Simulation summary

## zinc-blende indium mononitride, indium self-interstitial, in equilibrium with the phases into which the crystal would decompose
r2SCAN with HSE06 band edges results
remark: further charges may be stable
ΔE<sub>f</sub>(q = +3) with the Fermi energy at the VBM: 1.10 eV

## Rb<sub>2</sub>K<sub>2</sub>OI<sub>2</sub> in #139, substitutional barium on the rubidium site, in the growth that favours it most
r2SCAN+rVV10 with HSE06 band edges results
remark: further charges may be stable
ΔE<sub>f</sub>(q = +1) with the Fermi energy at the VBM: -0.61 eV
ΔE<sub>f</sub>(q = 0) with the Fermi energy at the VBM: 1.48 eV

## Cu2TiTe3 in C2/m, F on Te's site, site 4i at 0.42 0 0.64, in the growth that favours it most
r2SCAN with HSE06 band edges results
remark: further charges may be stable
ΔE<sub>f</sub>(q = -1) with the Fermi energy at the VBM: 2.14 eV

## Cd2ZnTe2Se in Cmc21, Mn on Zn's site, in the growth that favours it most
r2SCAN+rVV10 with HSE06 band edges results
remark: further charges may be stable
ΔE<sub>f</sub>(q = +2) with the Fermi energy at the VBM: 0.69 eV
ΔE<sub>f</sub>(q = +1) with the Fermi energy at the VBM: 0.29 eV
ΔE<sub>f</sub>(q = 0) with the Fermi energy at the VBM: 0.10 eV

## Sr<sub>4</sub>Ta<sub>2</sub>O<sub>9</sub> in #176, substitutional tungsten on the tantalum site, in the growth that favours it most
r2SCAN with HSE06 band edges results
ΔE<sub>f</sub>(q = +1) with the Fermi energy at the VBM: -3.23 eV
ΔE<sub>f</sub>(q = 0) with the Fermi energy at the VBM: 1.02 eV
ΔE<sub>f</sub>(q = -1) with the Fermi energy at the VBM: 5.82 eV
ΔE<sub>f</sub>(q = -2) with the Fermi energy at the VBM: 11.06 eV

## Li<sub>4</sub>Ca<sub>2</sub>MgSi<sub>2</sub>N<sub>6</sub> in #12, magnesium vacancy, in the growth that favours it most
r2SCAN with HSE06 band edges results
ΔE<sub>f</sub>(q = +2) with the Fermi energy at the VBM: 3.90 eV

## iridium(III) fluoride in #167, substitutional vanadium on the iridium site, in the growth that favours it most
r2SCAN with HSE06 band edges results
remark: further charges may be stable
ΔE<sub>f</sub>(q = +2) with the Fermi energy at the VBM: 0.29 eV
ΔE<sub>f</sub>(q = 0) with the Fermi energy at the VBM: 0.40 eV

## barium tungsten oxide in #14, substitutional promethium on the barium site, site 4e at 0.5 0.56 0.85, in the growth that favours it most
r2SCAN with HSE06 band edges results
remark: further charges may be stable
ΔE<sub>f</sub>(q = +1) with the Fermi energy at the VBM: -3.17 eV
ΔE<sub>f</sub>(q = 0) with the Fermi energy at the VBM: 0.94 eV